DFT results

Formula; Symmetry; System; Method; Remark; Result; experimental value
Ba2YOsO6; Fm-3m; (110) surface, 5.9 Å film; PBEsol; not the ground state; surface energy 1.39 J/m2; -
Pd7SnTe8; P3m1; closely spaced dopants; MACE-MPA-0 (machine-learned potential); -; interaction energy of the pair (negative for attraction) -0.053 eV; -
La2Cu3ZnAl4; P-4m2; neutral La vacancy, 30-atom cell, from the pure elements; PET-MAD-S 1.6 (machine-learned potential); -; formation energy 4.19 eV; -
AcCsS2; R3m; neutral Ac antisite on the Cs site (Ac_Cs), 28-atom supercell, elemental reference states; PBEsol; -; formation energy 1.33 eV; -
Pt4Zr3Si4; C2/m; Si-site Al (Al_Si) (next to 6 Pt and 3 Zr), 1 out of 12; HSE06; doubtful: it includes the strain energy of another functional's geometry; substitution energy -0.23 eV; -
La4Si3; I-43d; -; PET-MAD-S 1.6 (machine-learned potential); -; "shear modulus (Hill average) 29.05 GPa; Young's modulus (Hill average) 75.08 GPa; elastic constant C11 105.0 GPa; elastic constant C12 37.94 GPa; elastic constant C44 26.39 GPa; Poisson's ratio (Hill average) 0.292"; -
BiCdS2Cl; C2/m; neutral Bi vacancy (V_Bi), supercell of 30 atoms; LDA; doubtful: the moment doesn't fit the electron count, so bands are partly filled on this k-mesh; "net spin moment of the cell 2.839 μB; largest spin moment on one atom 0.876 μB"; -
PtY8Ge3Te4; R-3m; Y-site La (La_Y) (next to 3 Ge and 3 Te), 1 out of 16; PET-OMAD-S (machine-learned potential); -; substitution energy 0.45 eV; -
Pt2BaAs2(100); I4/mmm; slab thickness = 8.9 Å; r2SCAN+SOC; doubtful: it includes the strain energy of another functional's geometry; surface energy 0.83 J/m2; -
Cu2LaSb2S2O4; I4/mmm; neutral Sb vacancy (V_Sb), supercell of 44 atoms; rVV10; -; density of states within about 0.4 eV of the Fermi level 0.447 states/eV per atom; -
pyrochlore-type lanthanum zirconate; -; Zr-site Rh (Rh_Zr), 1 out of 8; r2SCAN; -; "theoretical widest gap near the Fermi level 1.537 eV; theoretical gap between filled and empty levels 0.368 eV"; -
Zn2CdMgSe4; P3m1; neutral Mg antisite on the Cd site (Mg_Cd), 32-atom supercell, elemental reference states; r2SCAN; -; formation energy -1.48 eV; -
Fe4NbB2; Cmmm; -; PBEsol; without LO-TO splitting; highest zone-center phonon 722 cm-1; -
Cu2CoGeS4; I-42m; -; PBEsol; not the ground state; theoretical gap between filled and empty levels 0.000 eV; -
Zn2LaBaSi2; P-3m1; Zn-site Ga (Ga_Zn), 1 out of 8; PET-MAD-S 1.6 (machine-learned potential); -; substitution energy -0.20 eV; -
zinc-blende boron nitride; -; B-site Cd (Cd_B), 1 out of 27; rSCAN; -; "net spin moment of the cell 1 μB; largest spin moment on one atom 0.128 μB"; -
Ga3AlMn16Ti4; P-43m; -; PET-OMat-S (machine-learned potential); doubtful: the cell and its end members may not have kept one structure; energy of mixing from TiMn4Al and TiMn4Ga in the F-43m structure -0.486 meV/atom; -
PuK2Cl6(001); C2/m; slab thickness = 12.0 Å; r2SCAN; doubtful: it includes the strain energy of another functional's geometry; surface energy 0.02 J/m2; -
La2WO6; P21/c; Cl substituting for O (site 2 of 3), 8.33% Cl; HSE06; doubtful: two programs disagree under PBEsol; largest spin moment on one atom 0.377 μB; -
Ti2CO; I41/amd; (110) surface, 7.5 Å film; r2SCAN; -; "mean distance to the nearest neighbour 2.022 Å; distance between the film's outermost nuclei 6.076 Å; shortest distance between two atoms 1.973 Å"; -
Mo5Hf5Ge6; P321; Ge-site Al (Al_Ge) (next to 2 Ge, 5 Hf and 4 Mo), 1 out of 12; r2SCAN; doubtful: the average over energy may be far from the value at the Fermi level itself, and can even change the other way; density of states within about 0.4 eV of the Fermi level 0.601 states/eV per atom; -
ZrS2; C2/m; neutral S vacancy (site 2 of 3), 36-atom cell; HSE06; doubtful: the moment doesn't fit the electron count, so bands are partly filled on this k-mesh; "theoretical widest gap near the Fermi level 1.563 eV; theoretical gap between filled and empty levels 0.000 eV; net spin moment of the cell 1 μB; largest spin moment on one atom 0.193 μB"; ZrS2 (P-3m1): band gap 1.68 eV (n-type)
Cs2KCdF6; C2/m; neutral Cs vacancy, 30-atom cell; PBEsol; -; density of states within about 0.4 eV of the Fermi level 0.631 states/eV per atom; -
CuAgMg(100); P4/nmm; slab thickness = 7.6 Å; TASK; -; density of states within about 0.2 eV of the Fermi level 0.291 states/eV per atom; -